1. TbFe4Si2 [Pnnm]: DFT (r2SCAN) K_0 134 GPa
2. Ag5GaSn [C2/c]: DFT (r2SCAN) K_0 88 GPa
3. Pd13Zn3 intermetallic [#38]: DFT (r2SCAN) K_0 174 GPa
4. zinc tin oxide (ZnSnO2) [#12]: DFT (r2SCAN) K_0 48 GPa
5. Sr3CaHf4O12 [Pm]: DFT (r2SCAN) K_0 167 GPa
6. AgSbTe [#62]: DFT (r2SCAN) K_0 39 GPa
7. Nb2Co intermetallic [#140]: DFT (r2SCAN) K_0 210 GPa
8. MgCd3Se4 [P-43m]: r²SCAN+rVV10 K_0 53 GPa
9. scandium molybdenum nitride (Sc3MoN4) [#217]: DFT (r2SCAN) K_0 237 GPa
10. titanium gallium oxide (Ti6Ga2O) [#225]: DFT (r2SCAN) K_0 146 GPa
11. Ti2Nb3Mo4 intermetallic [#164]: DFT (r2SCAN) K_0 193 GPa
12. Sr4Al6O12Te [I-43m]: DFT (r2SCAN) K_0 87 GPa
13. magnesium vanadium oxide (Mg2VO3) [#71]: r²SCAN+U K_0 173 GPa
14. In3GaSb4 [I-42m]: r²SCAN+rVV10 K_0 48 GPa
15. Sn2Cd2SbP3 [#5]: r²SCAN+rVV10 K_0 60 GPa
16. Pb2MgTeO6 [Fm-3m]: DFT (r2SCAN) K_0 136 GPa
17. zirconium platinum carbide (Zr3PtC) [#63]: DFT (r2SCAN) K_0 164 GPa
18. GaLiTeS [#24]: r²SCAN+rVV10 K_0 39 GPa
19. scandium tin oxide (ScSnO2) [#166]: DFT (r2SCAN) K_0 128 GPa
20. yttrium nickel germanide (Y3NiGe2) [#62]: DFT-PBEsol K_0 82 GPa
21. Sc6GeS3 [#12]: DFT (r2SCAN) K_0 77 GPa
22. TiGeSi [#15]: DFT (r2SCAN) K_0 135 GPa
23. Mn2GeO6 [P-31m]: DFT (r2SCAN) K_0 257 GPa
24. ZrSn2 intermetallic [#70]: r²SCAN+rVV10 K_0 99 GPa
25. Cs2TeO4 [#62]: r²SCAN+rVV10 K_0 25 GPa
26. Hf2ZrSi2 [Cmmm]: DFT (r2SCAN) K_0 146 GPa
27. La2Pd3Al2 intermetallic [#63]: DFT (r2SCAN) K_0 89 GPa
28. Sc4Zn3In intermetallic [#166]: DFT (r2SCAN) K_0 80 GPa
29. thorium aluminum germanide (Th4AlGe) [#97]: r²SCAN+rVV10 K_0 75 GPa
30. zirconium tantalum nitride (ZrTa3N4) [#221]: DFT (r2SCAN) K_0 328 GPa
31. Nb2Ga3 intermetallic [#83]: DFT (r2SCAN) K_0 146 GPa
32. Ba2InNbO6 [Fm-3m]: DFT (r2SCAN) K_0 157 GPa